Computed values

- ReMoS4, sheet, +0.8% uniaxial strain in its plane, at right angles to a shortest lattice vector: PBEsol work function 4.54 eV
- HfTeSe, sheet: PBEsol work function 4.81 eV
- HfSnSe₄, two-dimensional crystal: PBE work function 5.75 eV
- HfWSe2Te2, sheet: r2SCAN (remark: doubtful) work function 5.00 eV
- MoTe2, sheet, +2% uniaxial strain in its plane, at right angles to a shortest lattice vector: LDA work function 4.82 eV
- copper(II) sulfide, two-dimensional crystal: LDA work function 6.02 eV
- WZrS₄, two-dimensional crystal, at the lattice parameters of WMoS₄: PBE work function 5.34 eV
- GeMoTe₃, two-dimensional crystal: PBE (remark: doubtful) work function 4.83 eV
- Cd2AsBr, sheet, +1.6% uniaxial strain in its plane, at right angles to a shortest lattice vector: PBE work function 4.55 eV
- ZrSnSe₄, two-dimensional crystal: WC work function 5.84 eV
- TaVS₂Se₂, two-dimensional crystal, at the lattice parameters of TaNbS₂Se₂: PBE work function 5.17 eV
- SnPtTe₄, two-dimensional crystal: PBE work function 4.67 eV
- Ti2Te3S, sheet, +3% biaxial strain in its plane: WC (remark: doubtful) work function 5.22 eV
- WMoTe4, sheet, +1.5% biaxial strain in its plane: PBEsol work function 4.58 eV
- VZrTiS₆, two-dimensional crystal: PBE work function 5.89 eV
- GeSb₂S₄, two-dimensional crystal, +1.2% in-plane uniaxial strain perpendicular to the shortest lattice vector: LDA (remark: doubtful) work function 5.36 eV
- VMoSe₄, two-dimensional crystal, at the lattice parameters of WMoSe₄: PBE work function 5.44 eV
- WReS₄, two-dimensional crystal: PBEsol+SOC work function 4.21 eV
- VHf₂S₆, two-dimensional crystal: PBE work function 5.93 eV
- As, sheet: LDA work function 4.15 eV
- tantalum ditelluride, two-dimensional crystal, +4.5% in-plane biaxial strain: PBE work function 5.02 eV
- tantalum disulfide, two-dimensional crystal: r2SCAN work function 6.04 eV
- NiSb₂Te₄, two-dimensional crystal, +1% in-plane biaxial strain: PBE work function 4.29 eV
- HfPtS₂Te₂, two-dimensional crystal, uniaxial Δa/a0 = +1.5%, with a the shortest lattice vector: r2SCAN+rVV10 work function 4.73 eV
- TiSnSe₄, two-dimensional crystal: PBEsol work function 5.74 eV
- TaInPCl, two-dimensional crystal, +1.5% in-plane biaxial strain: HSEsol (remark: doubtful) work function 4.57 eV
- GeSb₂Se₄, two-dimensional crystal, +1.5% in-plane biaxial strain: rev-vdW-DF2 (remark: doubtful) work function 5.18 eV
- GeBiSbS4, sheet, +3.2% biaxial strain in its plane: LDA (remark: doubtful) work function 6.29 eV
- NbSSe, two-dimensional crystal: PBE (remark: doubtful) work function 5.99 eV
- Hf3TiSe4Te4, sheet, on the lattice of Hf3ZrSe4Te4: PBE (remark: doubtful) work function 4.88 eV
- hafnium pentatelluride, two-dimensional crystal: LAK work function 4.27 eV
- PdTa₂S₃Se₃, two-dimensional crystal, +4.8% in-plane uniaxial strain perpendicular to the shortest lattice vector: PBE work function 5.32 eV